Calculated properties

Ta2CrMn2Re in C2/m; PET-OMat-S (machine-learned potential); incompressibility: 223 GPa
AgZn2InSe4 in I-42m; SevenNet-0 (machine-learned potential); incompressibility: 48 GPa
Sc2SbSe in P-6m2; GGA-PBEsol; incompressibility: 77 GPa
Ba2Al3NiGe4 in C222; r²SCAN (remark: doubtful: it relaxed to a cell whose proportions differ from the given one's by over 8%); incompressibility: 53 GPa
ordered Mg0.5Zn0.5BeSe0.5S1.5 in Cm; GGA-PBEsol; incompressibility: 76 GPa
Ba4AuZn in P4/mmm; GGA-PBEsol; incompressibility: 18 GPa
CsBiS2 in R3m; MACE-MPA-0 (machine-learned potential); incompressibility: 35 GPa
BeO in Pm-3n; GGA-PBEsol; incompressibility: 173 GPa; vs observed: BeO (P63mc): bulk modulus = 220 GPa
CuInCl4 in I-4; vdW-DF-cx; incompressibility: 13 GPa
Sr4Zr3PbO12 in Im-3m; BEEF-vdW; incompressibility: 137 GPa
LiAcPH in P4/nmm; SevenNet-0 (machine-learned potential); incompressibility: 60 GPa
Mg2CrSO8 in Amm2; LDA; incompressibility: 75 GPa
Nb5Ga in P2/m; MACE-MPA-0 (machine-learned potential); incompressibility: 177 GPa
ordered In0.4Ga0.4Al0.2P in I-4m2; PET-OMat-S (machine-learned potential); incompressibility: 69 GPa
LiBaInSb2 in I-4m2; MACE-MPA-0 (machine-learned potential); incompressibility: 27 GPa
TaFeAuAl in F-43m; HSE06 (remark: not the ground state); incompressibility: 163 GPa